First-principles data

Within r2SCAN, an O atom (bonded to 2 Ga and 1 Zn; 2.68 Å from the defect) at an O vacancy (charge +2; the missing O was bonded to 2 Ga and 1 Zn; nearest metals Ga at 1.6 Å, Zn at 1.9 Å, Zn at 2.5 Å, Ga at 2.8 Å and Zn at 3.1 Å) in InGaZnO$_4$ (amorphous) (remark: such values missed their lab check; a learned potential made the glass; includes a lasting rearrangement of the glass) is found to have a C_Q(¹⁷O) of 4.68 MHz and a quadrupolar asymmetry parameter η$_Q$ of 0.45.